Calculations on HgRh2O4 (mercury rhodium oxide) (Fd-3m, cubic) with PBEsol yield an average electron effective mass of 0.49 m0. Calculations on YSc3Ga2N6 (yttrium scandium gallium nitride) (P2/m, monoclinic) with r²SCAN yield an average electron effective mass of 0.26 m0. Calculations on Ca2Ga4SO7 (R3m) with r²SCAN yield an average electron effective mass of 0.30 m0. Calculations on Cd4SrO5 (I4/m) with PBEsol yield an average electron effective mass of 0.18 m0. Calculations on LuSi2NbO8 (I-4, tetragonal) with PBEsol (remark: doubtful) yield an average electron effective mass of 4.53 m0. Calculations on Ba2GaTaO6 (Fm-3m) with r2SCAN+D3(BJ) (remark: doubtful) yield an average electron effective mass of 1.22 m0. With r²SCAN, we obtain for silver tetrathioarsenate (I-42m, tetragonal) an average electron effective mass of 0.15 m0. Calculations on ScGe2SbSeS4 (Cm, monoclinic) with LDA yield an average electron effective mass of 0.35 m0. With r2SCAN+D4, we obtain for Cs2ZnI3Cl (Immm) an average electron effective mass of 0.50 m0. With PBEsol, we obtain for ordered Li2ZrSe1.5S1.5 (Cm, monoclinic) (remark: doubtful) an average electron effective mass of 0.72 m0. Calculations on NaLi2AcP2 (sodium lithium actinium phosphide) (P-3m1, trigonal) with r²SCAN yield an average electron effective mass of 0.49 m0. With r2SCAN+rVV10, we obtain for ZrSi3C4 (R3m, rhombohedral) an average electron effective mass of 0.60 m0. With HISS, we obtain for In2Ge2S7 (C2/m, monoclinic) (remark: doubtful: it relaxed to a cell whose proportions differ from the given one's by over 8%) an average electron effective mass of 0.16 m0. With rVV10, we obtain for HfSnPtSe3S3 (P1, triclinic) an average electron effective mass of 0.53 m0. Calculations on cadmium metavanadate (Amm2, orthorhombic) with LDA yield an average electron effective mass of 1.31 m0. With r²SCAN, we obtain for Sr4H5F3 (P-43m, cubic) an average electron effective mass of 1.07 m0. Calculations on NaGaSSe (I2_12_12_1, orthorhombic) with r2SCAN+SOC yield an average electron effective mass of 0.27 m0. With r²SCAN, we obtain for RbLiZnSe2 (rubidium lithium zinc selenide) (I-4m2, tetragonal) an average electron effective mass of 0.22 m0. With r²SCAN, we obtain for BeHgS2 (P-4m2) an average electron effective mass of 0.19 m0. With TASK, we obtain for B4CO4 (I-4, tetragonal) an average electron effective mass of 0.53 m0. With v2-sregTM, we obtain for ordered Sn0.2Si0.8C (I-4, tetragonal) (remark: doubtful) an average electron effective mass of 0.31 m0. Calculations on ordered Ge0.1Si0.9 (R3m, rhombohedral) with HSE06 yield an average electron effective mass of 0.26 m0. With r²SCAN, we obtain for HfPtSn2S8 (hafnium platinum tin sulfide) (C2/m, monoclinic) an average electron effective mass of 0.41 m0. With MS2, we obtain for CsAuCdSe2 (cesium gold cadmium selenide) (Cmme, orthorhombic) an average electron effective mass of 0.37 m0. Calculations on LuScTa2O8 (P2) with r²SCAN yield an average electron effective mass of 1.80 m0. With mBJ, we obtain for ordered Mg0.25Hg0.75Se0.25Te0.75 (Cm, monoclinic) an average electron effective mass of 0.06 m0. Calculations on LaAuOS (Cmme, orthorhombic) with r²SCAN (remark: doubtful) yield an average electron effective mass of 0.37 m0. Calculations on BeMg2ZnTe4 (beryllium magnesium zinc telluride) (P-42m, tetragonal) with HSE06 (remark: doubtful) yield an average electron effective mass of 0.20 m0. With HSE12, we obtain for MgIn2ZrN4 (magnesium indium zirconium nitride) (I-42m, tetragonal) an average electron effective mass of 0.34 m0. Calculations on Rb2PdF2IBr (Pm, monoclinic) with HLE16 (remark: doubtful) yield an average electron effective mass of 1.43 m0. With r²SCAN, we obtain for strontium fluorotitanate (Fm-3m, cubic) (remark: doubtful) an average electron effective mass of 5.62 m0. Calculations on ordered In0.25Al0.75P (Pm, monoclinic) with GLLB-SC yield an average electron effective mass of 0.33 m0.